Formula  System  Theory  Remark  Result
reaction IrCp(CO)* → Ir(Cp)* + CO* on Ir(111)  -  harmonic transition-state theory on r2SCAN+rVV10//rev-vdW-DF2  the same calculation in rev-vdW-DF2 missed its lab check on barriers  log10 of the forward rate constant in s⁻¹ at 200 °C 12.3; log10 of the forward rate constant in s⁻¹ at 300 °C 12.3; log10 of the forward rate constant in s⁻¹ at 400 °C 12.4; log10 of the reverse rate constant in s⁻¹ at 300 °C, per site at unit coverages 7.9
dissociation of adsorbed BN into adsorbed B and N on Al-terminated Al3Ti(110)  -  harmonic transition-state theory on RPBE//rev-vdW-DF2  -  log10 of the forward rate constant in s⁻¹ at 200 °C -1.3; log10 of the forward rate constant in s⁻¹ at 300 °C 1.1; log10 of the forward rate constant in s⁻¹ at 400 °C 2.8
Al(C2H5)I(ads) → AlI(ads) + C2H5(ads) on Al-terminated theta-CuAl2(001)  -  harmonic transition-state theory on r2SCAN+rVV10//rev-vdW-DF2  the same calculation in rev-vdW-DF2 missed its lab check on barriers  log10 of the forward rate constant in s⁻¹ at 200 °C 5.8; log10 of the forward rate constant in s⁻¹ at 300 °C 6.9; log10 of the forward rate constant in s⁻¹ at 400 °C 7.7; log10 of the reverse rate constant in s⁻¹ at 300 °C, per site at unit coverages 9.0
the reaction SiHBr3* → SiBr3* + H* on Si-terminated hexagonal MoSi2(10-11)  -  harmonic transition-state theory on r2SCAN+rVV10//rev-vdW-DF2  the same calculation in rev-vdW-DF2 missed its lab check on barriers; DFT didn't follow the whole path  log10 of the forward rate constant in s⁻¹ at 200 °C 10.0; log10 of the forward rate constant in s⁻¹ at 300 °C 10.4; log10 of the forward rate constant in s⁻¹ at 400 °C 10.8; log10 of the probability of reaction per surface impingement from the gas at 300 °C -2.2
dissociation of adsorbed RhCl(CO)2 into adsorbed Rh(CO)2 and Cl on Cl-precovered Rh(111) (3.0 Cl atoms per nm²)  1.01 nm² of surface per periodic cell  harmonic transition-state theory on r2SCAN+rVV10//rev-vdW-DF2  the same calculation in rev-vdW-DF2 missed its lab check on clean surfaces' barriers; the slab's lower magnetic state isn't used; may be too fast, as any rise to the separated fragments isn't counted  log10 of the forward rate constant in s⁻¹ at 200 °C 7.5; log10 of the forward rate constant in s⁻¹ at 300 °C 8.4; log10 of the forward rate constant in s⁻¹ at 400 °C 9.0; base-10 logarithm of the reaction probability per incident gas molecule at 300 °C, if not blocked by the layer 0.0
surface reaction CH2NH(a) → CHNH(a) + H(a) on the Si termination of HfSi(210) (unit cell axes b < c < a)  -  harmonic transition-state theory on RPBE//rev-vdW-DF2  -  log10 of the forward rate constant in s⁻¹ at 200 °C 5.9; log10 of the forward rate constant in s⁻¹ at 300 °C 7.2; log10 of the forward rate constant in s⁻¹ at 400 °C 8.1; log10 of the reverse rate constant in s⁻¹ at 300 °C, per site at unit coverages 8.8; log10 of the probability of reaction per surface impingement from the gas at 300 °C -2.1
the reaction hfac* + CH3CH2OH* → Hhfac* + CH3CH2O* on Ru(0001)  Hhfac: hexafluoroacetylacetone (enol), hfac: hexafluoroacetylacetonate  harmonic transition-state theory on r2SCAN+rVV10//rev-vdW-DF2  the same calculation in rev-vdW-DF2 missed its lab check on barriers; a lower minimum lies just before the saddle; no saddle was found on the path  common logarithm of the rate constant of the forward reaction in s⁻¹ per site, at 200 °C and unit coverages 11.7; common logarithm of the rate constant of the forward reaction in s⁻¹ per site, at 300 °C and unit coverages 11.8; common logarithm of the rate constant of the forward reaction in s⁻¹ per site, at 400 °C and unit coverages 11.9
bond scission of adsorbed MoO2Cl2 that gives MoO2Cl* and Cl* on molybdenum (321)  -  harmonic transition-state theory on RPBE//rev-vdW-DF2  it probably has a faster way to split; no saddle, as the path falls straight to the products  log10 of the forward rate constant in s⁻¹ at 200 °C 10.4; log10 of the forward rate constant in s⁻¹ at 300 °C 10.9; log10 of the forward rate constant in s⁻¹ at 400 °C 11.2; log10 of the reverse rate constant in s⁻¹ at 300 °C, per site at unit coverages 4.1; log10 of the probability of reaction per surface impingement from the gas at 300 °C 0.0
surface reaction Hf(NH)Br2_ads → HfBr2_ads + NH_ads at the Hf/N-terminated (100) surface of HfN  -  harmonic transition-state theory on optB88-vdW//rev-vdW-DF2  the same calculation in rev-vdW-DF2 missed its lab check on barriers; the program warned about an electronic state  log10 of the forward rate constant in s⁻¹ at 200 °C -8.4; log10 of the forward rate constant in s⁻¹ at 300 °C -4.6; log10 of the forward rate constant in s⁻¹ at 400 °C -2.0; log10 of the reverse rate constant in s⁻¹ at 300 °C, per site at unit coverages 7.6
the reaction AlCpCl2* → AlCl2* + (Cp)* on Al/Rh-terminated RhAl(110)  -  harmonic transition-state theory on RPBE//rev-vdW-DF2  -  log10 of the forward rate constant in s⁻¹ at 200 °C 11.4; log10 of the forward rate constant in s⁻¹ at 300 °C 11.7; log10 of the forward rate constant in s⁻¹ at 400 °C 12.0; log10 of the reverse rate constant in s⁻¹ at 300 °C, per site at unit coverages 8.5; log10 of the probability of reaction per surface impingement from the gas at 300 °C -0.1
splitting of Ti(NH3)I3* into TiI3* + NH3* on the mixed nitrogen/titanium-terminated TiN(100) surface  -  harmonic transition-state theory on rev-vdW-DF2  this method missed its lab check on barriers; the saddle has no imaginary mode on a rigid slab  log10 of the forward rate constant in s⁻¹ at 200 °C 7.6; log10 of the forward rate constant in s⁻¹ at 300 °C 8.5; log10 of the forward rate constant in s⁻¹ at 400 °C 9.1
the reaction cyclo[CH(O)CHCHCHCH]* → (Cp)* + O* on Ni(111)  -  harmonic transition-state theory on rev-vdW-DF2  this method missed its lab check on barriers  log10 of the forward rate constant in s⁻¹ at 200 °C 9.2; log10 of the forward rate constant in s⁻¹ at 300 °C 10.0; log10 of the forward rate constant in s⁻¹ at 400 °C 10.5; log10 of the reverse rate constant in s⁻¹ at 300 °C, per site at unit coverages -0.4
SiHN(C(CH3)(NCH(CH3)2))(CH(CH3)2)* → SiN(C(CH3)(NCH(CH3)2))(CH(CH3)2)* + H* on the Ni-terminated δ-Ni2Si(100) surface (axes b < a < c)  -  harmonic transition-state theory on RPBE//rev-vdW-DF2  the surface itself rearranges  log10 of the forward rate constant in s⁻¹ at 200 °C 13.0; log10 of the forward rate constant in s⁻¹ at 300 °C 13.1; log10 of the forward rate constant in s⁻¹ at 400 °C 13.1; log10 of the reverse rate constant in s⁻¹ at 300 °C, per site at unit coverages 7.9
dissociation of adsorbed SiCl2F2 into adsorbed SiCl2F and adsorbed F on the Si-terminated (021) surface of C49-TiSi2 (indexed with a < c < b)  -  harmonic transition-state theory on r2SCAN+rVV10//rev-vdW-DF2  the same calculation in rev-vdW-DF2 missed its lab check on barriers  log10 of the forward rate constant in s⁻¹ at 200 °C 2.8; log10 of the forward rate constant in s⁻¹ at 300 °C 4.4; log10 of the forward rate constant in s⁻¹ at 400 °C 5.6; log10 of the reverse rate constant in s⁻¹ at 300 °C, per site at unit coverages -0.5; log10 of the probability of reaction per surface impingement from the gas at 300 °C -9.3
SiCl2CH3(a) → SiClCH3(a) + Cl(a) on the Si-terminated (112) face of the tetragonal polymorph of WSi2  -  harmonic transition-state theory on r2SCAN+rVV10//rev-vdW-DF2  the same calculation in rev-vdW-DF2 missed its lab check on barriers; no saddle, as the path falls straight to the products  log10 of the forward rate constant in s⁻¹ at 200 °C 9.8; log10 of the forward rate constant in s⁻¹ at 300 °C 10.2; log10 of the forward rate constant in s⁻¹ at 400 °C 10.4; log10 of the reverse rate constant in s⁻¹ at 300 °C, per site at unit coverages 6.4
the reaction SiH2Cl2* → SiHCl2* + H* on Co/Si-terminated CoSi(100) precovered with 8.5 Cl per nm²  1.17 nm² cell  harmonic transition-state theory on r2SCAN+rVV10//rev-vdW-DF2  the same calculation in rev-vdW-DF2 missed its lab check on clean surfaces' barriers; the surface itself rearranges; it may split as it lands; the energy of spin polarization is rev-vdW-DF2's; getting through the layer probably has a higher barrier; the slab's lower magnetic state isn't used  log10 of the forward rate constant in s⁻¹ at 200 °C 0.1; log10 of the forward rate constant in s⁻¹ at 300 °C 2.1; log10 of the forward rate constant in s⁻¹ at 400 °C 3.5
the reaction cyclo[C(CHCH3)CHCHCHCH]* → cyclo[C(CHCH2)CHCHCHCH]* + H* on Ru/Si-terminated CsCl-type RuSi(110)  -  harmonic transition-state theory on RPBE//rev-vdW-DF2  -  log10 of the forward rate constant in s⁻¹ at 200 °C 2.4; log10 of the forward rate constant in s⁻¹ at 300 °C 4.2; log10 of the forward rate constant in s⁻¹ at 400 °C 5.5; log10 of the reverse rate constant in s⁻¹ at 300 °C, per site at unit coverages 7.2; log10 of the probability of reaction per surface impingement from the gas at 300 °C -13.6
reaction Hdmap* → dmap* + H* on Ni/Si-terminated NiSi(111)  Hdmap: 1-dimethylamino-2-propanol, dmap: 1-dimethylamino-2-propoxide  harmonic transition-state theory on optB88-vdW//rev-vdW-DF2  the same calculation in rev-vdW-DF2 missed its lab check on barriers  log10 of the forward rate constant in s⁻¹ at 200 °C 8.9; log10 of the forward rate constant in s⁻¹ at 300 °C 9.4; log10 of the forward rate constant in s⁻¹ at 400 °C 9.7; log10 of the reverse rate constant in s⁻¹ at 300 °C, per site at unit coverages -3.4; log10 of the probability of reaction per surface impingement from the gas at 300 °C 0.0
CCCCC(ads) → CCC(ads) + C2(ads) on NbSi2(10-12) with Si termination  -  harmonic transition-state theory on optB88-vdW//rev-vdW-DF2  the same calculation in rev-vdW-DF2 missed its lab check on barriers; the surface itself rearranges  log10 of the forward rate constant in s⁻¹ at 200 °C 3.7; log10 of the forward rate constant in s⁻¹ at 300 °C 5.3; log10 of the forward rate constant in s⁻¹ at 400 °C 6.5; log10 of the reverse rate constant in s⁻¹ at 300 °C, per site at unit coverages 1.4
the reaction Ta(N(CH3)2)2* + H* → Ta(N(CH3)2)* + HN(CH3)2* on Al-terminated Al3Ta(110)  -  harmonic transition-state theory on RPBE//rev-vdW-DF2  the saddle is only one stage's, and another may be higher; DFT didn't follow the whole path  common logarithm of the rate constant of the forward reaction in s⁻¹ per site, at 200 °C and unit coverages 4.5; common logarithm of the rate constant of the forward reaction in s⁻¹ per site, at 300 °C and unit coverages 6.2; common logarithm of the rate constant of the forward reaction in s⁻¹ per site, at 400 °C and unit coverages 7.4; log10 of the reverse rate constant in s⁻¹ at 300 °C, per site at unit coverages 4.2
reaction ScCp2* + AlH(CH3)2Cl* → ScHCp2* + Al(CH3)2Cl* on Al/Sc-terminated Al3Sc(111)  -  harmonic transition-state theory on r2SCAN+rVV10//rev-vdW-DF2  the same calculation in rev-vdW-DF2 missed its lab check on barriers; the saddle is only one stage's, and another may be higher; DFT didn't follow the whole path  common logarithm of the rate constant of the forward reaction in s⁻¹ per site, at 200 °C and unit coverages 2.1; common logarithm of the rate constant of the forward reaction in s⁻¹ per site, at 300 °C and unit coverages 3.7; common logarithm of the rate constant of the forward reaction in s⁻¹ per site, at 400 °C and unit coverages 4.9; log10 of the reverse rate constant in s⁻¹ at 300 °C, per site at unit coverages 2.1
dissociation of adsorbed CH3C(CH2)CH2 into adsorbed trimethylenemethane and H on Cu(111)  tmm: trimethylenemethane  harmonic transition-state theory on optB88-vdW//rev-vdW-DF2  the same calculation in rev-vdW-DF2 missed its lab check on barriers  log10 of the forward rate constant in s⁻¹ at 200 °C 1.7; log10 of the forward rate constant in s⁻¹ at 300 °C 3.6; log10 of the forward rate constant in s⁻¹ at 400 °C 4.9; log10 of the reverse rate constant in s⁻¹ at 300 °C, per site at unit coverages 7.2
the reaction cyclo[C(CHCH)CHCHCHCH]* → cyclo[C(CHC)CHCHCHCH]* + H* on Co(0001)  -  harmonic transition-state theory on r2SCAN+rVV10//rev-vdW-DF2  the same calculation in rev-vdW-DF2 missed its lab check on barriers; its magnetic state may differ from rev-vdW-DF2's  log10 of the forward rate constant in s⁻¹ at 200 °C 7.5; log10 of the forward rate constant in s⁻¹ at 300 °C 8.6; log10 of the forward rate constant in s⁻¹ at 400 °C 9.3; log10 of the reverse rate constant in s⁻¹ at 300 °C, per site at unit coverages 8.5
ALD surface step Co(CH3CH(CH2)NC(CH3)NCH(CH3)CH3)* → Co* + CH3CH(CH2)NC(CH3)NCH(CH3)CH3* on the Al/Co-terminated CoAl(110) slab  -  harmonic transition-state theory on RPBE//rev-vdW-DF2  the program warned about an electronic state; the barrier may be far too high, as the path may not begin at the reactant's lowest pose; DFT didn't follow the whole path  log10 of the forward rate constant in s⁻¹ at 200 °C 0.5; log10 of the forward rate constant in s⁻¹ at 300 °C 2.6; log10 of the forward rate constant in s⁻¹ at 400 °C 4.2
AlH3Cl(a) → AlH2Cl(a) + H(a) on NiAl(110)-Al/Ni  -  harmonic transition-state theory on rev-vdW-DF2  this method missed its lab check on barriers  log10 of the forward rate constant in s⁻¹ at 200 °C 12.8; log10 of the forward rate constant in s⁻¹ at 300 °C 12.8; log10 of the forward rate constant in s⁻¹ at 400 °C 12.9; log10 of the reverse rate constant in s⁻¹ at 300 °C, per site at unit coverages 11.8
Ti(C2H5)I3* → Ti(C2H4)I3* + H* step on the Al-terminated γ-TiAl(110) slab  -  harmonic transition-state theory on r2SCAN+rVV10//rev-vdW-DF2  the same calculation in rev-vdW-DF2 missed its lab check on barriers; the energy of spin polarization is rev-vdW-DF2's; the slab's lower magnetic state isn't used; further bonds break past the saddle  log10 of the forward rate constant in s⁻¹ at 200 °C 4.0; log10 of the forward rate constant in s⁻¹ at 300 °C 5.6; log10 of the forward rate constant in s⁻¹ at 400 °C 6.7; log10 of the reverse rate constant in s⁻¹ at 300 °C, per site at unit coverages 5.3
the reaction NH* → H* + N* on Si-terminated IrSi(011) (axes b < a < c)  -  harmonic transition-state theory on RPBE//rev-vdW-DF2  -  log10 of the forward rate constant in s⁻¹ at 200 °C -2.3; log10 of the forward rate constant in s⁻¹ at 300 °C 0.4; log10 of the forward rate constant in s⁻¹ at 400 °C 2.3; log10 of the reverse rate constant in s⁻¹ at 300 °C, per site at unit coverages 6.3
surface decomposition of RuCl2(CO)2* to RuCl(CO)2* + Cl* on the Al termination of RuAl(100)  -  harmonic transition-state theory on r2SCAN+rVV10//rev-vdW-DF2  the same calculation in rev-vdW-DF2 missed its lab check on barriers; the barrier may be too low, as DFT didn't follow the whole path  log10 of the forward rate constant in s⁻¹ at 200 °C 9.8; log10 of the forward rate constant in s⁻¹ at 300 °C 10.5; log10 of the forward rate constant in s⁻¹ at 400 °C 11.1; log10 of the reverse rate constant in s⁻¹ at 300 °C, per site at unit coverages 5.0
elementary step MoI2* + H* → MoI* + HI* on β-Mo2N(001) with mixed Mo/N termination  -  harmonic transition-state theory on RPBE//rev-vdW-DF2  the program warned about an electronic state; probably too high; only an estimate, as no saddle converged  common logarithm of the rate constant of the forward reaction in s⁻¹ per site, at 200 °C and unit coverages -10.2; common logarithm of the rate constant of the forward reaction in s⁻¹ per site, at 300 °C and unit coverages -5.9; common logarithm of the rate constant of the forward reaction in s⁻¹ per site, at 400 °C and unit coverages -2.9